We ran r2SCAN on FeCo (space group Cmmm, No. 65) and found that its formation energy is -0.15 eV per atom.

We ran r2SCAN on CsCO₂N₅ (space group C2/c, No. 15) and found that its formation energy is -0.15 eV per atom.

We ran r2SCAN on Pd₆Zn₅ (space group Immm, No. 71) and found that its formation energy is -0.52 eV per atom.

We ran r2SCAN on TiRh (space group Cmmm) and found that its formation energy is -0.81 eV per atom. Experiment gives TiRh (phase not stated) a formation enthalpy of -143 kJ/mol (calorimetry at 1400 K, high-temperature mixing calorimetry).

When Pu₂N₂F (space group C2/m, No. 12) is calculated with r2SCAN, the formation energy is -2.16 eV per atom.

When Cu₁₃Au₂ (space group P1̄, No. 2) is calculated with r2SCAN, the formation energy is 0.00 eV per atom.

We ran r2SCAN on NaCeAu₂P₂ (space group P3̄m1, No. 164) and found that its formation energy is -0.85 eV per atom.

When Y₅FeAg₂ (space group Pbam, No. 55) is calculated with r2SCAN, the formation energy is -0.07 eV per atom.

When AgHgPS₃ (space group Cc, No. 9) is calculated with r2SCAN, the formation energy is -0.20 eV per atom.

We ran r2SCAN+U+rVV10 on CsRb₂MoCl₆ (space group Pmmn, No. 59) and found that its formation energy is -1.89 eV per atom.

When SrInPuCl₆ (space group P3̄1c, No. 163) is calculated with r2SCAN+U, the formation energy is -2.21 eV per atom.

When Sc₂Zr₂Co₂In₅ (space group P2/m, No. 10) is calculated with r2SCAN, the formation energy is -0.43 eV per atom.

When Rb2NiCo2S4 (space group Fmmm) is calculated with r2SCAN, the formation energy is -0.82 eV per atom.

We ran r2SCAN on ScTi4In5 (space group P4/mmm) and found that its formation energy is -0.31 eV per atom.

We ran r2SCAN on Tl₂CeUO₆ (space group Fm3̄m, No. 225) and found that its formation energy is -2.65 eV per atom.

When Ba₄GeP (space group I4₁/amd, No. 141) is calculated with r2SCAN, the formation energy is -0.83 eV per atom.

When SrCaInSn (space group F4̄3m, No. 216) is calculated with r2SCAN, the formation energy is -0.60 eV per atom.

We ran r2SCAN on ScNiCuIn (space group F-43m) and found that its formation energy is -0.39 eV per atom.

When EuBr₂·6H₂O (space group P321, No. 150) is calculated with r2SCAN+rVV10, the formation energy is -1.27 eV per atom.

When Sr2Cu3InGa4 (space group P-4m2) is calculated with r2SCAN, the formation energy is -0.35 eV per atom.

When Ca₃TaN₃ (space group Cmcm, No. 63) is calculated with r2SCAN, the formation energy is -1.25 eV per atom.

When V4Al3 (space group I4/mmm) is calculated with r2SCAN, the formation energy is -0.24 eV per atom.

When RbHS3 (space group P21) is calculated with r2SCAN+rVV10, the formation energy is -0.54 eV per atom.

We ran r2SCAN+rVV10 on CsCuIBr₆ (space group P1, No. 1) and found that its formation energy is -0.60 eV per atom.